transition-state theory on ωB97M-V//r²SCAN+rVV10 predicts that the reaction O-H* + BuCN → O-(BuCN·H)* (BuCN = pentanenitrile) on a-SiO$_2$ slab with 4.1 surface OH per nm² (lateral cell area 1.45 nm², under 10 Pa of gas) (remark: r2SCAN+rVV10 missed its lab check on sticking probabilities; a lower path may exist; one patch of a glass that a learned potential made; the product can fall back, so it assumes a further step that takes 1 s; the slab has a lower form) has a log10 of net reaction events per site per second at 150 °C, disregarding competing reactions of -12.0, a log10 of net reaction events per site per second at 250 °C, disregarding competing reactions of -12.0, a log10 of net reaction events per site per second at 350 °C, disregarding competing reactions of -12.5 and a log10 of net reaction events per site per second at 450 °C, disregarding competing reactions of -12.8.